Calculated properties

Crystal  System  Method  Remark  E_seg at the most favorable segregation site, relative to a substitutional site in bulk Mo (negative if bound) [eV]
Re at the bcc Mo Σ11 (113)[1-10] symmetric tilt boundary  one segregated atom for every 0.99 nm² of boundary  RPBE  the same calculation in r2SCAN missed its lab check  -0.45